First-principles data

- gas-phase electron-impact dissociative ionization TaO(NH2) + e⁻ → O⁺ + Ta(NH2) + 2e⁻: CCSD(T)//ωB97X-D3(BJ) (remark: not checked against measurements) thermochemical threshold at 0 K 21.63 eV
- second transition state in the aqueous cleavage of the Si-O bond of Si(OH)3-OPO(OH)2 (a cluster model of phosphosilicate glass) by acid hydrolysis with H3O⁺, 3 further explicit waters, etchant at 1 mol/L, associative path; at this point: H transfer: ωB97M-V/SMD//B3LYP-D4 WBI of the Si–O bond to the leaving group 0.48, intrinsic atomic orbital (IAO) charge on the Si center 1.90 e, net atomic charge of the leaving O from IAO population analysis -0.98 e
- V adatom on free-standing 1H-WSe2 monolayer with a W monovacancy: rev-vdW-DF2 on r2SCAN+rVV10 geometries (remark: the same calculation in r2SCAN+rVV10 missed its lab check) E_b at the lowest-energy site, relative to the free atom (positive = bound) 11.00 eV, energy of the transition state for crossing the sheet, with the free atom as zero -4.72 eV, lowest-energy-site energy with respect to an adatom on the pristine monolayer -9.23 eV, relative energy of the pass-through transition state (zero: adatom on pristine sheet) -2.95 eV
- single Ag adatom on a clean TiN(111) slab terminated by Ti: r2SCAN+rVV10 (remark: this method missed its lab check on barriers; the program warned about an electronic state; the slab's magnetism may be an artefact) lowest-barrier direction's hop activation energy 0.075 eV
- 4-atom Ag cluster on clean beta-phase Si3N4(0001), before reaction with the surface: rev-vdW-DF2 (remark: the same calculation in r2SCAN+rVV10 missed its lab check; the surface is metastable, as it has a lower form) energy of the heaped or upright form less the flat-lying form -0.05 eV
- the gas-phase ion-pair formation e⁻ + AlCl2(NEtMe) → AlCl(NEtMe)⁺ (rearranged) + Cl⁻ + e⁻: CCSD(T)//ωB97X-D3(BJ) (remark: not checked against measurements) thermochemical threshold at 0 K 8.21 eV
- gas-phase reaction GaMe2(NHEt) → GaMe2 + NHEt: a collision-limit estimate on ωB97M(2)//PBE0-D3(BJ) (remark: not checked against measurements) log10 of the upper limit to the high-pressure-limit rate constant (s⁻¹) at 200 °C -21.7, log10 of the upper limit to the high-pressure-limit rate constant (s⁻¹) at 300 °C -14.5, log10 of the upper limit to the high-pressure-limit rate constant (s⁻¹) at 400 °C -9.5
- a-InGaZnO4 (low density, 5.53 g/cc), In atom (neighbours O at 2.12, 2.15, 2.26 and 2.28 Å; H at 1.72 Å; nearest metal Zn at 3.24 Å; 1.72 Å from the defect) at interstitial H (charge -1; as H on metal; nearest metals In at 1.7 Å, Ga at 2.9 Å, In at 2.9 Å, Ga at 3.4 Å and Ga at 3.5 Å): r2SCAN (remark: such values missed their lab check, which had only other elements; a learned potential made the glass; usually not the lowest form at this charge; includes a lasting rearrangement of the glass) quadrupole coupling constant C_Q of ¹¹⁵In -508 MHz, asymmetry parameter η of the electric field gradient tensor 0.69
- neodymium-doped tetragonal HfO2 (space group P42/nmc) with Nd on 6.25% of its cation sites and compensating vacancies on 1.56% of its O sites, coherent with the (111) plane of the polar phase at 0% biaxial strain, in its own most stable orientation, one SQS supercell (Hf30Nd2O63): PBEsol (remark: not checked against measurements; the tetragonal cell is distorted, and is tetragonal only on average) short lattice constant of the pseudocubic cell 5.096 Å, intermediate edge length of the pseudocubic cell 5.106 Å, longest edge of the pseudocubic cell 5.151 Å
- the product complex of the gas-phase protolysis Rh(Me-amd)(CO)2 + HCl → RhCl(CO)2 + HMe-amd, singlet; HMe-amd: N,N'-dimethylacetamidine, Me-amd: N,N'-dimethylacetamidinate: ωB97X-D3(BJ) separation of the hydrogen and nitrogen atoms between which the reaction forms a bond 1.01 Å, Mayer bond order of the H–N bond formed in the reaction 0.93
- Si(100)-(2×1), with one H on each dimer atom, etch step (*Si)2Si(OH)2 + H2O(g) + H2O(g) → (*Si)Si(OH)3 + *SiH + H2O(g) (H2O breaking the Si-Si back bond, with a second H2O as the proton's relay; once the site has reacted with 1 H2O), 1.18 nm² cell: r2SCAN+rVV10 ΔZPE of activation from the adsorbed state -0.03 eV, ZPE correction to E_TS (referenced to separated reactants) 0.18 eV, zero-point-energy correction to the reactant co-adsorption energy before reaction 0.21 eV, ZPVE correction to ΔE_rxn (separated products relative to separated reactants) 0.03 eV
- adsorbed N(CH3)2 on the Al-terminated (001) surface of θ-CuAl2, A = 1.46 nm²: rev-vdW-DF2 (remark: not checked against measurements; the surface itself rearranges) ΔE_f per adsorbate at θ = 4.8 nm⁻² (ref. CH4(g), NH3(g), H2(g)) 1.05 eV, ΔE_f per adsorbate at θ = 5.5 nm⁻² (ref. CH4(g), NH3(g), H2(g)) 1.18 eV